Simulation summary

Task: estimate the PBEsol on r²SCAN geometries result for one impact of a neutral 14.3 eV Xe atom on bare Pt(111) (incident at 45° from the normal, on a line that passes 1.09 Å from Pt at the top and 1.00 Å from Pt at the top, slab at 0 K, at the moment of the greatest force on the projectile) (remark: not checked against measurements; one trajectory, not a mean).
Answer: E_pot relative to the resting slab plus the isolated projectile 5.54 eV

Task: estimate the B2GP-PLYP-D3(BJ)//ωB97X-D3(BJ) result for the gas-phase dissociation SnH2(NCMe) → SnH(NCMe) + H (NCMe: acetonitrile) (remark: not checked against measurements).
Answer: BDE at 0 K 2.61 eV

Q: What does hybrid DFT (HSE06) give for B incorporated on the Si sublattice in HfSiO4 (hafnium silicate) (I41/amd, no. 141) (charge +1, spin 1, about C2v symmetry, nucleus: O with 1 B at 1.55 Å and 2 Hf at 2.32 to 2.46 Å, with the most spin, mean of 2 alike) (remark: a lower, rearranged state exists)?
A: The atomic p spin population ρp (PAW sphere) is 0.681 electrons.

Task: estimate the transition-state theory on rev-vdW-DF2//r²SCAN+rVV10 result for hexanethiol adsorbed on clean tungsten (110) surface (1.13 nm² supercell) (remark: this method missed its lab check on desorption).
Answer: molecular desorption activation energy from the local Arrhenius slope at 250 °C 1.96 eV, lg(k_des/s⁻¹), molecular desorption, T = 150 °C -4.4, lg(k_des/s⁻¹), molecular desorption, T = 250 °C 0.1, lg(k_des/s⁻¹), molecular desorption, T = 350 °C 3.1 and lg(k_des/s⁻¹), molecular desorption, T = 450 °C 5.3

Task: estimate the DD-r²SCAN result for Ru in an interstitial position in zinc-blende gallium arsenide (F-43m, no. 216) (lowest formation energy configuration for each q).
Answer: (+/0) donor level above the valence band 0.53 eV, dε(+1/0)/dP, referenced to the VBM 13 meV/GPa and ∂(E_CBM − ε(+1/0))/∂P 101 meV/GPa

Task: estimate the r²SCAN + T-matrix and Boltzmann transport result for Ge on Sb's site in AlSb (F-43m) (charge -1, no free-carrier scattering, 1e20 defects/cm³) (remark: this method missed its lab check on dopants that give free carriers).
Answer: average phonon-defect relaxation rate 1/τ at 0.5 THz, mass mismatch only 0.011 ns⁻¹, average phonon-defect relaxation rate 1/τ at 1 THz, mass mismatch only 0.20 ns⁻¹, average phonon-defect relaxation rate 1/τ at 1.5 THz, mass mismatch only 1.6 ns⁻¹, average phonon-defect relaxation rate 1/τ at 2 THz, mass mismatch only 7.8 ns⁻¹ and average phonon-defect relaxation rate 1/τ at 3 THz, mass mismatch only 36 ns⁻¹

Task: estimate the ωB97M-V//ωB97X-D3(BJ) result for gaseous InBr2(C2H4) (name: dibromo(ethylene)indium) (remark: not checked against measurements).
Answer: electron affinity (adiabatic) 3.11 eV

Task: estimate the rev-vdW-DF2 result for the band of the O-H stretch of OH bonded to Si (the higher in wavenumber of 2 such; one mode per cell) at the reacting site after the step O-H* + SiH2I2 → O-SiH2I* + HI on (101)-oriented alpha-cristobalite SiO2 with 4.9 Q3 Si-OH surface sites per nm² (cell area 1.6 nm²) (remark: such values missed their lab check in r2SCAN+rVV10; the product may have lower forms).
Answer: harmonic frequency 3708 1/cm

Q: What does transition-state theory on optB88-vdW//r²SCAN+rVV10 give for the reaction [C2H3O2]* + Hf(OtBu)4 → OtBu* + [C2H3O2]Hf(OtBu)3* (Hf(OtBu)4 = tetrakis(tert-butoxo)hafnium) at a full inhibitor layer of acetic acid (bound by AcOH + OH* → C2H3O2* + H2O; 6.7 per nm²) on a-HfO2 with a surface OH coverage of 6.7 per nm² (1.19 nm² slab cell, gas phase at 10 Pa) (remark: not checked against measurements; from a constrained structure, not a true saddle; one patch of a glass that a learned potential made; other bonds change too; with estimated vibrations)?
A: The log10 of the backward rate constant (s⁻¹) at 250 °C is 11.6.

Q: What does DFT (r2SCAN) give for an O vacancy in amorphous In-Zn oxide (In:Zn = 1:3) (mean over sites, Fermi level at the conduction band minimum, against ½O2) (remark: a learned potential made the glass; not checked against measurements)?
A: The E_form, charge state +2 is 2.62 eV.

Task: estimate the DFT (PBEsol) result for tetragonal (P42/nmc) Hf0.5Zr0.5O2 with Mg on 3.12% of the cation sites and compensating vacancies on 1.56% of the O sites (clamped to the polar phase's (001) plane at -2% biaxial strain, in its own lowest orientation, one quasi-random Zr16Hf15MgO63 cell) (remark: not checked against measurements).
Answer: smallest pseudocubic lattice constant 4.932 Å, median of the three pseudocubic lattice parameters 5.129 Å and largest of the three pseudocubic cell lengths 5.180 Å

Task: estimate the DFT (r2SCAN) result for an In atom (neighbours O at 2.12, 2.30, 2.30, 2.35 and 2.35 Å; H at 1.74 Å; nearest metal In at 3.01 Å; 1.74 Å from the defect) at interstitial H (charge -1; as H on metal; nearest metals In at 1.7 Å, In at 2.1 Å, In at 3.1 Å, In at 3.5 Å and Ga at 4.0 Å) in amorphous In-Ga-Zn-O (In:Ga:Zn = 3:1:1) (remark: such values missed their lab check, which had only other elements; a learned potential made the glass; usually not the lowest form at this charge; includes a lasting rearrangement of the glass).
Answer: C_Q (e²qQ/h) of ¹¹⁵In -434 MHz and asymmetry parameter η of the electric field gradient tensor 0.29